Calculated properties

[MACE-MPA-0 (machine-learned potential)] InAl3As2Sb2 [P3m1]: arithmetic mean of the Voigt and Reuss shear moduli = 22.53 GPa, Hill-averaged Young's modulus = 59.18 GPa, single-crystal elastic constant C11 = 79.56 GPa, single-crystal elastic constant C12 = 38.57 GPa, single-crystal elastic constant C13 = 34.08 GPa, single-crystal elastic constant C33 = 105.4 GPa
[PBEsol] GaAl2C [P6_3/mmc]: DOS near EF (about ±0.2 eV) = 0.213 states/eV per atom
[HSE06] VCr7 [I4/mmm], (100) surface, 8.0 Å slab: DOS near EF (about ±0.2 eV) = 0.618 states/eV per atom
[MACE-MPA-0 (machine-learned potential)] WCo4Rh4 [Cm]: arithmetic mean of the Voigt and Reuss shear moduli = 115.7 GPa, Hill-averaged Young's modulus = 298.8 GPa, maximum zone-centre vibrational frequency of the computational cell = 230.2 cm-1, νH = 0.291, polycrystalline P-wave velocity = 5.779 km/s, shear sound speed (polycrystalline) = 3.138 km/s
[PET-OMat-S (machine-learned potential)] ScHfPt6 [P4/mmm], neutral scandium vacancy, relative to the pure elements, supercell of 32 atoms: defect formation enthalpy ΔHf = 4.8 eV
[SG4] ZrTaSn2S8 [P2/m], neutral sulfur vacancy (site 1 of 4), 24 atoms per supercell: DOS near EF (about ±0.4 eV) = 0.250 states/eV per atom
[LDA] Nb5Se2 [I4/mmm], nanosheet, 1 monolayer: DOS near EF (about ±0.2 eV) = 0.781 states/eV per atom
[r²SCAN] Ta2Ti3C5 [Immm], (010) surface, 8.7 Å film: workfunction = 3.8 eV
[LDA] Cs2LiIrBr6 [P-3m1], (11-20) surface, 11.2 Å slab: ionization potential = 5.2 eV
[r2SCAN+D4+SOC] AgHg2GaTe4 [I-42m], Cu substituting for Hg, 1 in 8 (remark: doubtful: it includes the strain energy of another functional's geometry): substitutional energy = 0.3 eV
[MS-B86bl] Ac2FeN3 [Immm], O substituting for N (next to 2 Fe), 1 in 18 (remark: doubtful): total magnetization of the cell = 0.002 μ_B, maximum local spin moment = 2.438 μ_B
[PBEsol] Ti3NbC2N2 [R3m], (11-20) surface, 7.6 Å film: workfunction = 3.5 eV
[r²SCAN] SnSi4C5 [Cm], neutral C vacancy (site 3 of 5), 30-atom cell: max. displacement of host atoms = 0.200 angstrom
[rVV10] GaAlSeS [P-3m1]: effective mass of electrons = 0.52 m0
[r2SCAN+rVV10] MgLaZnIn2 [I-4m2], (100) surface, 9.0 Å film: DOS near EF (about ±0.2 eV) = 0.597 states/eV per atom
[PBEsol] CaFeCoC2 [I-4m2], strontium replacing calcium, 1 of 5 replaced: substitutional energy = 0.3 eV
[PET-MAD-S 1.6 (machine-learned potential)] HfZrSi2 [Pmc21]: energy relative to the composition-weighted average of HfSi and ZrSi in their Pnma forms = 5.489 meV/atom
[r²SCAN] YRuO4 [P2_1/c], (001) surface, 3.6 Å slab: surface energy γ = 1.1 J/m^2
[HSE06] AuI (aurous iodide) [Fddd]: calculated widest DOS gap near the Fermi level EF = 2.649 eV, calculated E_LUMO − E_HOMO = 2.649 eV
[PET-OMat-S (machine-learned potential)] SrNiCuSi [P-6m2]: single-crystal elastic constant C44 = 14.94 GPa, νH = 0.301, polycrystalline P-wave velocity = 4.691 km/s, shear sound speed (polycrystalline) = 2.502 km/s, θD^el = 311.0 K
[r²SCAN] Sr2CoCuP2 [P-6m2], neutral phosphorus-on-copper antisite, 24 atoms per supercell: DOS near EF (about ±0.4 eV) = 0.458 states/eV per atom, spin polarisation of the electronic states near the Fermi level = -49.89 %, maximum local spin moment = 1.482 μ_B
[PBEsol+SOC] reidite (zirconium(IV) silicate), iron replacing zirconium, 1 of 8 replaced (remark: doubtful: the moment doesn't fit the electron count, so bands are partly filled on this k-mesh): total magnetization of the cell = 4.443 μ_B, maximum local spin moment = 3.892 μ_B, highest atom-resolved orbital moment mL in absolute value = 0.018 μ_B
[r2SCAN+SOC] Be12Au [I4/mmm], neutral hydrogen interstitial, Au-rich environment, 52 atoms per supercell: defect formation enthalpy ΔHf = 1.2 eV
[r²SCAN] SrNiSi2 [R-3m], (10-10) surface, 4.5 Å slab: surface energy γ = 1.2 J/m^2
[r²SCAN] TiIrO4 [Pmn2_1], (100) surface, 9.2 Å slab: DOS near EF (about ±0.2 eV) = 0.457 states/eV per atom
[LDA] Y4ZnC2Bi [P-6m2], (11-20) surface, 9.1 Å slab: calculated bandgap energy = 0.0 eV
[PBEsol] CoAsO4 [Imma], Ge substituting for As, 1 in 4: total magnetization of the cell = 1 μ_B, maximum local spin moment = 0.200 μ_B
[PBEsol] Ag3BiO4 [P-43n]: B0 = 122 GPa
[PBEsol] Ag2In3 [P4/mbm], (100) surface, 7.5 Å film (remark: doubtful): DOS near EF (about ±0.2 eV) = 0.413 states/eV per atom
[HSEsol] Ta7Cr6 [R-3m], (10-11) surface, 4.2 Å slab: calculated bandgap energy = 0.0 eV
[HSE06] B3 aluminium antimonide: cell parameter a = 6.170 angstrom; vs measured: a = 6.138 Å (zincblende, 300 K)
[PBEsol] LiTlZnSe2 [C2/m], (010) surface, 8.3 Å slab: E_vac − E_CBM = 3.1 eV